DFT results

cleavage of the Si–O bond in the Zr silicate model cluster Si(OH)3-OZr(OH)3 by aqueous H3PO4, 3 extra explicit H2O, [etchant] = 1 M, associative pathway by PBE0-D3(BJ)/SMD//B3LYP-D4 (remark: this method missed its lab check; the change with temperature is unreliable; the metal has fewer neighbors than in many solids, so may react far more easily than its film; the metal may hold too few waters; forms with a further bridge, which can be much lower, were left out) => log10 of the reaction rate per bond in 1/s from the Eyring equation at 80 °C with 1 M etchant 1.7, log10 of the reaction rate per bond in 1/s from the Eyring equation at 160 °C with 1 M etchant 3.7
the aqueous cleavage of the Si-O bond of Si(OPO(OH)2)(OSiH3)2-OSiH3 (a cluster model of SiO2) by HF2⁻, 3 further explicit waters, etchant at 1 mol/L, associative path by LC-ωPBE-D3(BJ)/SMD//B3LYP-D4 (remark: this method missed its lab check; the change with temperature is unreliable) => log10 of the reaction rate per bond in 1/s from the Eyring equation at 80 °C with 1 M etchant 7.9
HCl-mediated Si–N bond cleavage in the Si(NH2)2F-NHSiH3 cluster model of SiN_x in water, with 3 extra water molecules treated explicitly, 1 mol L⁻¹ preassembled etchant, via an associative pathway by DLPNO-CCSD(T)/CBS//B3LYP-D4 plus ωB97M-V/SMD solvation (remark: this method missed its lab check; the change with temperature is unreliable; probably overstates the barrier, as another protonated group would leave first; ωB97M-V's Si-N barriers are far below those from measured etch rates) => log10 of the Eyring rate constant per bond (s⁻¹) at 80 °C and 1 M preassociated etchant -4.6
HF-induced splitting of Si(OH)3-NHCH3 (SiCN model cluster) at its Si–N bond under aqueous conditions, 3 extra explicit H2O, [etchant] = 1 M, associative pathway by DLPNO-CCSD(T)/CBS//B3LYP-D4 plus ωB97M-V/SMD solvation (remark: this method missed its lab check; the change with temperature is unreliable; ωB97M-V's Si-N barriers are far below those from measured etch rates) => log10 of the reaction rate per bond in 1/s from the Eyring equation at 80 °C with 1 M etchant 9.9
the aqueous cleavage of the B-O bond of B(OH)2-OSi(OH)3 (a cluster model of borosilicate glass) by water (helped by NH4⁺), 3 further explicit waters, etchant at 1 mol/L, associative path by PBE0-D3(BJ)/SMD//B3LYP-D4 (remark: this method missed its lab check; the change with temperature is unreliable) => log10 of the reaction rate per bond in 1/s from the Eyring equation at 80 °C with 1 M etchant 2.6
Si-N bond breaking by 2 HF (aqueous, Si3N4 cluster model Si(NH2)3-NHSiH3), with 3 extra water molecules treated explicitly, 1 mol L⁻¹ preassembled etchant, via an associative pathway by r2SCAN-D4/SMD//B3LYP-D4 (remark: this method missed its lab check; the change with temperature is unreliable; probably overstates the barrier, as another protonated group would leave first; ωB97M-V's Si-N barriers are far below those from measured etch rates) => log10 of the Eyring rate constant per bond (s⁻¹) at 80 °C and 1 M preassociated etchant 6.0
aqueous cleavage of the Si-Si bond of SiH-Si under the dimer of a nine-atom cage cut from Si(100) and capped with H (a cluster model of silicon) by HF, 1 M etchant, +3 explicit H2O, direct reaction, no adduct formed by r2SCAN-D4/SMD//B3LYP-D4 (remark: this method missed its lab check; the change with temperature is unreliable; rough, as its top isn't a saddle) => log10 of the reaction rate per bond in 1/s from the Eyring equation at 80 °C with 1 M etchant -5.6
aq. HO2⁻ oxidation of SiH3-SnH3 (Si-Sn bond, cluster model for SiGeSn), 1 M etchant, +3 explicit H2O, multi-step oxidation by ωB97M-V/C-PCM//B3LYP-D4 (remark: this method missed its lab check; the change with temperature is unreliable) => log10 of the reaction rate per bond in 1/s from the Eyring equation at 80 °C with 1 M etchant 7.1
aqueous-phase Si–O bond scission in the SiO2 cluster model SiF3-OSi(OH)3 by HF in the presence of HCl, with 3 extra water molecules treated explicitly, 1 mol L⁻¹ preassembled etchant, via an associative pathway by LC-ωPBE-D3(BJ)/SMD//B3LYP-D4 (remark: this method missed its lab check; the change with temperature is unreliable) => log10 of the Eyring rate constant per bond (s⁻¹) at 80 °C and 1 M preassociated etchant 6.1
aqueous cleavage of the Si-O bond of Si(OH)2(O⁻)-OSiH3 (a cluster model of SiO2 in an alkali) by HF, 3 extra explicit H2O, [etchant] = 1 M, associative pathway by ωB97M-V/C-PCM//B3LYP-D4 (remark: this method missed its lab check; the change with temperature is unreliable) => log10 of the reaction rate per bond in 1/s from the Eyring equation at 80 °C with 1 M etchant 5.7
aqueous cleavage of the Si-O bond of Si(OH)2-O in the ring Si(OH)2O(Si(OH)2O)3 (a cluster model of SiO2) by HF with H3O⁺, with 3 extra water molecules treated explicitly, 1 mol L⁻¹ preassembled etchant, via an associative pathway by ωB97M-V/C-PCM//B3LYP-D4 (remark: this method missed its lab check; the change with temperature is unreliable) => log10 of the Eyring rate constant per bond (s⁻¹) at 80 °C and 1 M preassociated etchant 3.3
Si-Br cleavage in SiH(SiH3)2-Br by F⁻ (halogen-etched Si cluster model, aqueous), 3 extra explicit H2O, [etchant] = 1 M, associative pathway by ωB97M-V/C-PCM//B3LYP-D4 (remark: this method missed its lab check; the change with temperature is unreliable; rough, as its top isn't a saddle) => log10 of the reaction rate per bond in 1/s from the Eyring equation at 80 °C with 1 M etchant 5.7
HF2⁻-induced splitting of InF2(H2O)-OIn(OH)2(H2O) (In2O3 model cluster) at its In–O bond under aqueous conditions, with 3 extra explicit water molecules and 1 M etchant, route where the new group first attaches to the metal by ωB97M-V/C-PCM//B3LYP-D4 (remark: this method missed its lab check; the change with temperature is unreliable; the metal has fewer neighbors than in many solids, so may react far more easily than its film; the metal may hold too few waters; ωB97M-V's barriers on metals are below measured ones; forms with a further bridge, which can be much lower, were left out) => log10 of the reaction rate per bond in 1/s from the Eyring equation at 80 °C with 1 M etchant 3.4
Si–N bond cleavage by aqueous OH⁻ in the silicon nitride cluster model SiF3-NHSi(OH)3, 3 extra explicit H2O, [etchant] = 1 M, associative pathway by r2SCAN-D4/SMD//B3LYP-D4 (remark: this method missed its lab check; the change with temperature is unreliable; ωB97M-V's Si-N barriers are far below those from measured etch rates) => log10 of the reaction rate per bond in 1/s from the Eyring equation at 80 °C with 1 M etchant 4.4
aqueous-phase scission of the Si-O linkage by F⁻ in the Si(CH3)(OH)2-OSi(OH)3 cluster representing a low-κ organosilicate dielectric, 3 extra explicit H2O, [etchant] = 1 M, associative pathway by LC-ωPBE-D3(BJ)/SMD//B3LYP-D4 (remark: this method missed its lab check; the change with temperature is unreliable) => log10 of the reaction rate per bond in 1/s from the Eyring equation at 80 °C with 1 M etchant 0.5
aqueous cleavage of the Si-O bond of SiH-O at a corner of the cage Si4O6, whose other corners bear H (a cluster model of hydrogen silsesquioxane) by F⁻, 3 extra explicit H2O, [etchant] = 1 M, associative pathway by ωB97M-V/C-PCM//B3LYP-D4 (remark: this method missed its lab check; the change with temperature is unreliable; rough, as its top isn't a saddle) => log10 of the reaction rate per bond in 1/s from the Eyring equation at 80 °C with 1 M etchant 4.4